Calculated properties

* B1 cadmium telluride: MGGAC density of states within about 0.4 eV of the Fermi level 0.339 states/eV per atom
* MnCrTi [I4mm, No. 107]: optB86b-vdW density of states within about 0.4 eV of the Fermi level 0.667 states/eV per atom
* GdGa2 [P6/mmm]: GGA-PBEsol density of states within about 0.4 eV of the Fermi level 0.619 states/eV per atom, spin polarisation near the Fermi level -33.98 %, largest spin moment on one atom 6.846 μB
* Cu3Si (tricopper silicide) [Pmmn, No. 59]: SG4 density of states within about 0.4 eV of the Fermi level 0.262 states/eV per atom
* In4RhPt [Pmmn, No. 59], periodic 2/2 multilayer: MS0 (remark: doubtful: the k-mesh, or the interpolation on it, may be too coarse) density of states within about 0.4 eV of the Fermi level 0.419 states/eV per atom
* PdNiCo4Zr4 [Pmmm, No. 47], periodic 1/1 multilayer: MGGAC density of states within about 0.4 eV of the Fermi level 0.943 states/eV per atom
* Nb4P2BN [P-3m1, No. 164], periodic 1/1 multilayer: GGA-PBEsol density of states within about 0.4 eV of the Fermi level 0.410 states/eV per atom
* TiSeS [Imma, No. 74], periodic 1/1 multilayer: WC density of states within about 0.4 eV of the Fermi level 0.290 states/eV per atom
* WMoSn2O8 [Imm2, No. 44], periodic 1/1 multilayer: WC density of states within about 0.4 eV of the Fermi level 0.255 states/eV per atom, spin polarisation near the Fermi level 28.48 %, largest spin moment on one atom 2.047 μB
* Cu2NiCo [Imm2, No. 44]: r²SCAN density of states within about 0.4 eV of the Fermi level 0.664 states/eV per atom, spin polarisation near the Fermi level -52.95 %, largest spin moment on one atom 1.914 μB
* Fe2Co2PtNi [P6/mmm], 2 + 2 superlattice: r²SCAN-L density of states within about 0.4 eV of the Fermi level 0.900 states/eV per atom, spin polarisation near the Fermi level -33.47 %, largest spin moment on one atom 2.472 μB
* Sc2BiSb [P3m1], 4 + 4 superlattice: mBEEF (remark: doubtful: differences from other cells or methods may come from unequal k-meshes, smearings or other settings) density of states within about 0.4 eV of the Fermi level 0.230 states/eV per atom
* InZr2N [R-3m, No. 166]: vdW-DF2 density of states within about 0.4 eV of the Fermi level 0.432 states/eV per atom
* CdTi2C [R-3m]: TASK density of states within about 0.4 eV of the Fermi level 0.441 states/eV per atom
* AlZr3C [Pm-3m, No. 221]: GGA-PBEsol (remark: doubtful: the average over energy may be far from the value at the Fermi level itself, and can even change the other way) density of states within about 0.4 eV of the Fermi level 0.495 states/eV per atom
* Zr4SiGe [P4/mbm, No. 127], periodic 2/2 multilayer: HSE density of states within about 0.4 eV of the Fermi level 0.346 states/eV per atom